Computed values

Calculations on cubic SrTiO3 (Pm-3m) doped with La on 6.25% of the Sr sites (1.0×10²¹ cm⁻³) (periodically repeated neutral dopants, lattice constants fixed at the undoped r2SCAN values, no SOC) with HSE06 on r2SCAN geometries (remark: this method missed its lab check; forms that distort the whole host were lower) yield an EF − EV of 3.565 eV, an optical effective mass of electrons m*_opt of 0.689 m_e and an unscreened plasma frequency of 1.45 eV.

Calculations on InAlP2 (space group P-4m2) in which Si replaces 6.25% of the In atoms (6.8×10²⁰ cm⁻³) (ordered alloy, periodic dopants in charge state q = 0, undoped lattice parameters from r2SCAN, w/o SOC) with r2SCAN (remark: the same calculation in HSE06 missed its lab check; the sampled k-points may miss some valleys) yield an EF − EV of 2.113 eV, an optical effective mass of electrons m*_opt of 0.447 m_e and an unscreened plasma frequency of 1.45 eV.

With LAK on r2SCAN geometries, we obtain for CdTe (F-43m) with Al replacing 6.25% of the Cd atoms (9.0×10²⁰ cm⁻³) (periodic impurity array (q = 0), undoped r2SCAN+rVV10 latt. params., w/o SOC) (remark: the same calculation in HSE06 missed its lab check; the sampled k-points may miss some valleys) an EF − EV of 2.437 eV, an optical band gap widening of 1.138 eV, an optical effective mass of electrons m*_opt of 0.371 m_e and an unscreened plasma frequency of 1.83 eV.

Calculations on AlAs (F-43m) with Si replacing 1.56% of the Al atoms (3.4×10²⁰ cm⁻³) (periodically repeated neutral dopants, lattice constants fixed at the undoped r2SCAN values, no SOC) with r2SCAN (remark: the same calculation in HSE06 missed its lab check) yield an EF − EV of 1.983 eV, an optical effective mass of electrons m*_opt of 0.395 m_e and an unscreened plasma frequency of 1.09 eV.